Simulation summary

| formula | symmetry | system | theory | result |
|---|---|---|---|---|
| YNiIn6 | P4/mmm, #123 | - | r2SCAN | states at the Fermi level per eV per atom of its element (Y 4d) 0.64; states at the Fermi level per eV per atom of its element (Ni 3d) 0.41; states at the Fermi level per eV per atom of its element (In 5s) 0.090; states at the Fermi level per eV per atom of its element (In 5p) 0.18 |
| Sc4InN3 | P63/mmc | - | r2SCAN | elastic constant (C11) 306 GPa; elastic constant (C12) 82.9 GPa; elastic constant (C13) 58.2 GPa; elastic constant (C33) 280 GPa; elastic constant (C44) 92.0 GPa |
| NiTiF6 | R-3, #148 | - | r²SCAN+U | gap slope with pressure -39.6 meV/GPa; calculated gap slope with log volume 0.74 eV; calculated least direct gap slope with log volume 0.66 eV; log moment slope with log volume -0.01; hydrostatic bulk modulus 18.7 GPa |
| Ti3VIr2 | Pmmm, #47 | - | r2SCAN | calculated band gap with spin-orbit coupling 0.00 eV |
| Zr3FeAl3Sn2 | P-62m, #189 | Mössbauer signal from 119Sn nuclei | r2SCAN | isomer shift against CaSnO3 or SnO2 (Sn) 1.61 mm/s; quadrupole splitting (Sn) 0.64 mm/s; field gradient Vzz (Sn) -7.68 ×10²¹ V/m²; field gradient's asymmetry (Sn) 0.00 |
| Zr2MnAg | P4/mmm, #123 | - | r2SCAN | elastic constant (C11) 154 GPa; elastic constant (C12) 41.5 GPa; elastic constant (C13) 84.0 GPa; elastic constant (C33) 128 GPa; elastic constant (C44) 63.0 GPa; elastic constant (C66) 31.7 GPa |
| Sr2Au3InSn4 | P-4m2, #115 | - | r2SCAN | states at Fermi level with spin-orbit coupling 0.21 per eV per atom |
| Y5ScMg6 | Cmmm | - | r2SCAN | plasma frequency 3.35 eV; rms Fermi velocity 3.30 ×10⁵ m/s; resistivity times mean free path 15.8 ×10⁻¹⁶ Ω m²; lowest plasma frequency 3.13 eV; highest plasma frequency 3.54 eV; resistivity times mean free path along best axis 13.8 ×10⁻¹⁶ Ω m² |
| SrLaGa3 | Cmcm, #63 | - | r2SCAN | plasma frequency 2.64 eV; rms Fermi velocity 3.70 ×10⁵ m/s; resistivity times mean free path 27.9 ×10⁻¹⁶ Ω m²; lowest plasma frequency 1.18 eV; highest plasma frequency 3.29 eV; resistivity times mean free path along best axis 18.2 ×10⁻¹⁶ Ω m² |
| Hg2Co3O8 | P-1, #2 | - | r²SCAN+U shifted to the HSE06 gap | refractive index at long wavelengths 2.90; electronic permittivity 8.39; refractive index at 589 nm 3.67; birefringence at long wavelengths 0.233; birefringence at 589 nm 0.788; onset of direct absorption at 1 per μm 2.13 eV |
| CaMg3 | Cmcm | - | r2SCAN | interband ε2 (3 eV) 3.3; interband ε2 (5 eV) 2.2 |
| Y2Fe6Co6P7 | P-6, #174 | - | r2SCAN | formation energy -0.66 eV per atom |
| Rb2Hg2PdBr4Cl4 | C2/m, #12 | - | r²SCAN+rVV10 | mean Bader charge (Rb) 0.87 e; mean Bader charge (Hg) 0.74 e; mean Bader charge (Pd) 0.65 e; mean Bader charge (Br) -0.40 e; mean Bader charge (Cl) -0.57 e |
| CsPb2NpCl8 | P-1 | - | r²SCAN+rVV10 shifted to the HSE06 gap | onset of direct absorption at 1 per μm 3.01 eV; calculated onset above band gap 0.15 eV; onset of direct absorption at 10 per μm 5.63 eV; direct absorption at 589 nm 0.00 per μm; efficiency of an ideal solar cell 0.5 μm thick by direct absorption 4.2 % |
| Y2CuSn3 | Fmmm | - | r2SCAN | volume 24.5 Å³ per atom |
| MgCrO3 | Pnma, #62 | - | r²SCAN+U | site moments (Cr) 1.79 μB |